Calculated properties

Ge7Sb (R3m, no. 160) was studied in PBEsol (remark: doubtful: the cell and its end members may not have kept one structure), where its ΔE_mix vs. R-3m Sb and R-3m Ge equals 40.17 meV per atom.